{"formula": "(101) tetragonal U3Si surface", "case": "4.8 Å thick layer", "xc": "PBEsol+SOC", "remark": "doubtful: it includes the strain energy of another functional's geometry", "surface energy [J/m²]": 1.95}
{"formula": "(001) Fe3Ni4 surface", "sg": "No. 71", "case": "8.7 Å thick layer", "xc": "DFT-LDA", "remark": "doubtful: it includes the strain energy of another functional's geometry", "surface energy [J/m²]": 3.39}
{"formula": "PdAu7", "sg": "Fm-3m", "case": "Cd substituting for Pd, 1 in 4", "xc": "DFT-LDA", "density of states within about 0.4 eV of the Fermi level [states/eV per atom]": 0.303}
{"formula": "Rh3Al4", "sg": "No. 12", "xc": "PET-MAD-S 1.6 (machine-learned potential)", "volume [Å³ per atom]": 14.6}
{"formula": "Li4Sr3Si2N6", "sg": "No. 12", "xc": "DD-r2SCANH", "calculated widest gap near the Fermi level [eV]": 3.973, "calculated gap between filled and empty levels [eV]": 3.973}
{"formula": "(001) SnS surface", "sg": "No. 19", "case": "19.4 Å thick layer", "xc": "r2SCAN meta-GGA", "remark": "doubtful: the cells may differ in a second way, such as a distortion that only some of them made, so their differences needn't come from the stated change", "ionization potential [eV]": 4.44, "expt.": "SnS (Pnma): ionisation energy = 4.71 eV (single crystal, 300 K, XPS)"}
{"formula": "ZrRu2Sn", "sg": "No. 123", "case": "neutral zirconium-on-ruthenium antisite defect (Zr_Ru), 32-atom host supercell", "xc": "r2SCAN meta-GGA", "remark": "doubtful: the moment doesn't fit the electron count, so bands are partly filled on this k-mesh", "net spin moment of the cell [μB]": 1.04, "largest spin moment on one atom [μB]": 0.505}
{"formula": "quadruple perovskite YMn3Al4O12", "xc": "DD-RSH-CAM", "remark": "not the ground state", "net moment [μB per atom]": 0.60}
{"formula": "NbRuCoAg", "sg": "No. 47", "case": "gold substitutional on cobalt (Au_Co), site fraction 1/8", "xc": "PBEsol+DMFT", "largest lasting moment of a d shell in the paramagnet [μB]": 0.781, "largest instantaneous moment of a d shell [μB]": 1.738}
{"formula": "(11-20) CoCu2Al3 surface", "sg": "No. 156", "case": "5.4 Å thick layer", "xc": "DFT (PBEsol)", "work function [eV]": 4.40}
{"formula": "TaVCo10Cu4", "sg": "No. 65", "xc": "DFT (PBEsol)", "remark": "doubtful", "energy of formation [eV per atom]": 0.03}
{"formula": "HfPdTe4", "sg": "No. 164", "xc": "LDA (VWN)", "remark": "doubtful", "density of states within about 0.4 eV of the Fermi level [states/eV per atom]": 0.424}
{"formula": "(101) Hf4CuGa surface", "sg": "No. 124", "case": "6.1 Å thick layer", "xc": "optB88-vdW", "work function [eV]": 3.92}
{"formula": "SrBi2O6", "sg": "No. 162", "case": "yttrium substitutional on strontium (Y_Sr), site fraction 1/6", "xc": "r2SCAN meta-GGA", "calculated widest gap near the Fermi level [eV]": 1.611, "calculated gap between filled and empty levels [eV]": 0.000, "expt.": "undoped SrBi2O6 (P-31m): optical gap = 1.93 eV (diffuse reflectance)"}
{"formula": "Ta3Nb5Co8", "sg": "Cm", "xc": "DFT (PBEsol)", "energy of formation [eV per atom]": -0.21}
{"formula": "trigonal Ge4Sb2Te7", "case": "bismuth substitutional on tellurium (Bi_Te) (site 4 of 4), site fraction 1/28", "xc": "DFT-LDA", "substitution energy [eV]": 0.80}
{"formula": "Ba4SbTe2Br", "sg": "No. 139", "xc": "HSE06 hybrid DFT", "calculated band gap [eV]": 1.23}
{"formula": "YAgPd6O8", "sg": "Pm-3", "case": "F substituting for O, 1 in 16", "xc": "HSE06 hybrid DFT", "calculated widest gap near the Fermi level [eV]": 0.340, "calculated gap between filled and empty levels [eV]": 0.000}
{"formula": "Ta2WMo", "sg": "Fm-3m", "case": "neutral W-on-Ta antisite, 32-atom cell", "xc": "DFT (PBEsol)", "density of states within about 0.4 eV of the Fermi level [states/eV per atom]": 0.666}
{"formula": "(11-20) Sr2NiGe surface", "sg": "No. 160", "case": "6.3 Å thick layer", "xc": "HSE06 hybrid DFT", "density of states within about 0.2 eV of the Fermi level [states/eV per atom]": 0.697}
{"formula": "Sc6PtSe2", "sg": "P-62m", "case": "(10-10) surface, 6.5 Å film", "xc": "HSE06 hybrid DFT", "calculated band gap [eV]": 0.00}
{"formula": "SrCuNiP2", "sg": "No. 119", "xc": "r2SCAN meta-GGA", "lattice constant a [Å]": 4.044, "lattice constant c [Å]": 9.678}
{"formula": "CoNiGe4", "sg": "No. 69", "case": "aluminum substitutional on germanium (Al_Ge), site fraction 1/16", "xc": "BEEF-vdW", "density of states within about 0.4 eV of the Fermi level [states/eV per atom]": 0.393}
{"formula": "ZnGaAlS4", "sg": "I-4", "case": "Au substituting for Zn, 1 in 5", "xc": "DFT (PBEsol)", "remark": "doubtful: the moment doesn't fit the electron count, so bands are partly filled on this k-mesh", "net spin moment of the cell [μB]": 0.844, "largest spin moment on one atom [μB]": 0.195}